First-principles data

Calculations on Ti on Hf's site next to interstitial H in HfO2 (space group Pca21) (charge +2, spin 1/2, about C1 symmetry, nucleus: Hf with 7 O at 2.03 to 2.23 Å, 3.17 Å from the atom with the most spin) with r2SCAN on HSE06 geometries (remark: hardly checked against measurements for such a metal; the electron may be partly the host's own; the isotropic part lacks core polarization) yield an isotropic ¹⁷⁷Hf hyperfine coupling a of -6.51 MHz and an axial ¹⁷⁷Hf hyperfine coupling b (A∥ = a + 2b) of -0.17 MHz.
With HSE06, we obtain for the La_Hf-Ti_Hf complex in ZrHfO4 (space group #7) (polar orthorhombic phase, Hf and Zr in alternate (001) planes, charge 0, spin 1/2, about C1 symmetry, nucleus: Hf with 7 O at 2.09 to 2.19 Å, 2.13 Å from the atom with the most spin) (remark: hardly checked against measurements for such a metal; a lower, rearranged state exists; the isotropic part lacks core polarization) an isotropic ¹⁷⁷Hf hyperfine coupling a of -17.3 MHz and an axial ¹⁷⁷Hf hyperfine coupling b (A∥ = a + 2b) of -0.53 MHz.
With PBEsol on HSE06 geometries, we obtain for F on O's site next to P on Si's site in HfSiO4 (space group I41/amd) (charge -1, spin 1/2, about C1 symmetry, nucleus: Hf with 8 O at 2.04 to 2.29 Å, 3.46 Å from the atom with the most spin) (remark: this charge is never the stable one; the isotropic part lacks core polarization) an isotropic ¹⁷⁷Hf hyperfine coupling a of -4.04 MHz and an axial ¹⁷⁷Hf hyperfine coupling b (A∥ = a + 2b) of -0.29 MHz.
Calculations on the Be_Ga-Hf_Ga complex in monoclinic Ga2O3 (charge +1, spin 1/2, on the Ga site with 4 O at a mean 1.84 Å and the Ga site with 6 O at a mean 2.00 Å, about C1 symmetry, nucleus: Hf with 6 O at 2.02 to 2.13 Å, part of the defect, 4.68 Å from the atom with the most spin) with DD-PBE0 on HSE06 geometries (remark: the isotropic part lacks core polarization) yield an isotropic ¹⁷⁷Hf hyperfine coupling a of 0.04 MHz and an axial ¹⁷⁷Hf hyperfine coupling b (A∥ = a + 2b) of 0.04 MHz.
With PBEsol on HSE06 geometries, we obtain for the Hf_Al-Si_Al complex in θ-Al2O3 (charge +1, spin 1/2, on the Al site with 4 O at a mean 1.77 Å and the Al site with 6 O at a mean 1.93 Å, about Cs symmetry, nucleus: Hf with 6 O at 2.03 to 2.25 Å, part of the defect and with the most spin) (remark: hardly checked against measurements for such a metal; this charge is never the stable one; the orbital term is left out, and may be large; the isotropic part lacks core polarization) an isotropic ¹⁷⁷Hf hyperfine coupling a of 241 MHz and an axial ¹⁷⁷Hf hyperfine coupling b (A∥ = a + 2b) of -10.4 MHz.
With DD-PBE0 on HSE06 geometries, we obtain for the F_O-Hf_Si complex in α-quartz SiO2 (space group #154) (charge 0, spin 1/2, about C1 symmetry, nucleus: Hf with 3 O at 1.91 to 1.92 Å and 1 F at 1.99 Å, part of the defect, 2.94 Å from the atom with the most spin) (remark: this charge is never the stable one; the isotropic part lacks core polarization) an isotropic ¹⁷⁷Hf hyperfine coupling a of 158 MHz and an axial ¹⁷⁷Hf hyperfine coupling b (A∥ = a + 2b) of 17.0 MHz.
Calculations on the Hf_Al-O_N complex in 2H-AlN (charge +1, spin 1/2, about C1 symmetry, nucleus: Hf with 3 N at 1.99 to 2.10 Å and 1 O at 2.13 Å, part of the defect and with the most spin) with r2SCAN on HSE06 geometries (remark: hardly checked against measurements for such a metal; the orbital term is left out, and may be large; the isotropic part lacks core polarization) yield an isotropic ¹⁷⁷Hf hyperfine coupling a of 188 MHz and an axial ¹⁷⁷Hf hyperfine coupling b (A∥ = a + 2b) of 25.9 MHz.